First-principles data

- Sc2InAl2N5 (scandium indium aluminum nitride) [I4mm], Zr atom occupying a Sc lattice site (Zr_Sc) (site 2 of 2), 1 in 10: r²SCAN calculated largest spacing between adjacent energy levels near the Fermi level 0.910 eV, calculated highest occupied to lowest unoccupied eigenvalue gap 0.000 eV
- intermetallic HfAu5 [C2/m]: r²SCAN mean atomic volume 18.0 A^3/atom
- intermetallic Hf3Ru2Ni [P4/mmm]: GGA-PBEsol bulk modulus 193 GPa
- CaGe2 (calcium digermanide) [P-3m1], Sr atom occupying a Ca lattice site (Sr_Ca) (7-fold site), 1 in 12: r²SCAN substitution energy 0.04 eV
- Zr2ZnSi (zirconium zinc silicide) [Amm2]: GGA-PBEsol bulk modulus 135 GPa
- ordered Ge0.6Si0.4 [I-4m2], neutral native Si interstitial (Si_i), 30-atom cell, Si-rich: PET-OMat-S (machine-learned potential) formation enthalpy 3.31 eV
- Pd3Ag4 [Immm], (100) surface, 5.6 Å film: r²SCAN surface energy 1.39 J/m^2
- CsCl-type TiZn, neutral Zn vacancy (V_Zn), 32-atom cell, Zn-rich: GGA-PBEsol formation enthalpy 1.93 eV
- intermetallic Ca2Pd2Bi [C2/c], (100) surface, 9.7 Å film: r2SCAN+SOC calculated energy gap 0.26 eV
- intermetallic Au2CuSn3 [P2_1/m]: HSE density of states within about 0.4 eV of the Fermi energy 0.308 states/eV per atom
- Ti6BP2 [P-62m], neutral H at an interstitial site (H_i), 27-atom cell, from the pure elements: TM (remark: doubtful: it includes the strain energy of another functional's geometry) formation enthalpy -0.22 eV
- Si8C5Ge3 [Cm]: DFT-LDA density of states within about 0.4 eV of the Fermi energy 0.120 states/eV per atom
- GdMnGe2O7 [Cmme], Se atom occupying an O lattice site (Se_O) (next to 2 Ge), 1 in 28: TASK M_tot per cell 44 μB, largest local magnetic moment (spin contribution) 6.752 μB
- ZrTe (zirconium monotelluride) [P4/nmm], nanosheet, 3 layers: r2SCAN+D3(BJ) energy of cleavage 0.65 J/m^2
- intermetallic HfIr5Al4 [P4/mmm]: GGA-PBEsol density of states within about 0.2 eV of the Fermi energy 0.212 states/eV per atom, GH 124.1 GPa, Hill-averaged Young's modulus 318.3 GPa, C11 427.8 GPa, C12 135.6 GPa, C13 165.1 GPa
- Y6PSe3S2 [C2/m]: PET-OMat-S (machine-learned potential) wavenumber of the lowest-lying optical phonon at the Brillouin zone centre (negative if imaginary) 90.92 cm-1
- Gd2CoAl4Ge2 [I4/mmm], (100) surface, 4.1 Å film: HSE12s calculated energy gap 0.00 eV
- YbSi3 [I4/mmm], neutral B interstitial, 64-atom cell: HSE density of states within about 0.4 eV of the Fermi energy 0.308 states/eV per atom
- V8O (vanadium oxide) [P4_2/mnm]: DFT-LDA density of states within about 0.4 eV of the Fermi energy 0.927 states/eV per atom
- intermetallic PtNi2Cu3 [Cm]: BEEF-vdW (remark: doubtful: it includes the strain energy of another functional's geometry) formation enthalpy 0.01 eV per atom
- CsK2Cu3Sb2 [R-3m], neutral Cu vacancy, 32-atom cell: r²SCAN average outward displacement of the defect's nearest neighbors -0.157 Å, largest displacement of a host atom 0.391 Å
- Pd3PtGe2 [C2/c], (001) surface, 7.6 Å film: BLYP work function φ 4.19 eV
- c-hafnium(IV) nitride, Lu atom occupying a Hf lattice site (Lu_Hf), 1 in 24: r²SCAN (remark: doubtful) substitution energy 1.29 eV
- Fe2CoGe (iron cobalt germanide) [F-43m]: PET-OMat-S (machine-learned potential) GH 84.33 GPa, Hill-averaged Young's modulus 221.8 GPa, C11 264.2 GPa, C12 167.0 GPa, C44 121.9 GPa, Poisson's ratio (Voigt–Reuss–Hill average) 0.315